Within r²SCAN, CuAuAgIn (space group #119) is found to have an atomic volume of 16.9 Å³ per atom.
Ta2Nb2MoP5 (space group #187) was studied in PET-OMat-S (machine-learned potential), where its polycrystalline shear modulus in the Voigt-Reuss-Hill approximation equals 122.4 GPa, its E_Hill equals 303.4 GPa, its elastic tensor component C11 equals 280.6 GPa, its elastic tensor component C12 equals 115.0 GPa, its elastic tensor component C13 equals 139.0 GPa and its elastic tensor component C33 equals 445.3 GPa.
Within r²SCAN, sodium tetrachloromercurate (Na2HgCl4) (space group #65) is found to have a cell parameter a of 7.952 angstrom, a cell length b of 11.25 angstrom, a lattice constant c of 3.957 angstrom, a ρ of 3.644 g/cm^3 and an average nearest-neighbor distance of 2.723 angstrom.
Within SevenNet-0 (machine-learned potential), SiMoO5 (space group C2/c) is found to have a bulk modulus of 64 GPa.
Within HISS, Cu2MgSiS3Te (space group Cm) (remark: doubtful) is found to have a hole effective mass (harmonic mean over directions) of 0.742 m₀.
Within r2SCAN+rVV10, TiCo4Au (space group F-43m) (remark: doubtful) is found to have a density of states within about 0.4 eV of the Fermi energy of 0.970 states/eV per atom, a spin polarization P close to the Fermi level of -52.34 % and a highest spin moment of any atom of 1.842 μB.
La4Te3SeS3 (space group C2) was studied in r²SCAN, where its atomic volume equals 33.2 Å³ per atom.
Within r²SCAN, Ga2O3 (space group Pbcn) is found to have an εs of 15.8. Experimentally, Ga2O3 (C2/m) has a static permittivity of 10 (approximate).